Calculated properties

crystal, symmetry, case, method, result
4H-SiC, P63mc, "Cl on C's site next to interstitial H, 4H polytype, charge +1, C1 symmetry, local vibrational mode: the 3rd highest of 3, a bend or wag of H across its bond to Si", RPBE at r2SCAN's lattice, harmonic vibrational wavenumber 1265 1/cm
gaseous CrCl3⁺, -, "triplet, cation of: chromium trichloride", ωB97X-D3(BJ), harmonic normal-mode frequency no. 1 of 6 counted from the lowest 25 1/cm; harmonic normal-mode frequency no. 2 of 6 counted from the lowest 66 1/cm; harmonic normal-mode frequency no. 3 of 6 counted from the lowest 137 1/cm; harmonic normal-mode frequency no. 4 of 6 counted from the lowest 441 1/cm; harmonic normal-mode frequency no. 5 of 6 counted from the lowest 531 1/cm; harmonic normal-mode frequency no. 6 of 6 counted from the lowest 615 1/cm